Simulation summary

compound & space group & system & method & ΔE relative to the Imm2 ordered structure (100% unlike pairs) [meV atom⁻¹] \\
\hline
Li3TaNb2Co3Al3 & Imm2 & Imm2 order with 33% unlike pairs & GGA-PBEsol & 144.7 \\